First-principles data

GaAlO$_{3}$ (#161), point defect $\mathrm{Ti_{Ga}}$, 1 out of 8 by DFT (PBE) => ΔE$_{sub}$ -1.82 eV
PtSSe (#156), point defect $\mathrm{Al_{Pt}}$ (next to 6 Se), 1 out of 8 by DFT (r2SCAN) (remark: doubtful: it includes the strain energy of another functional's geometry) => ΔE$_{sub}$ -0.67 eV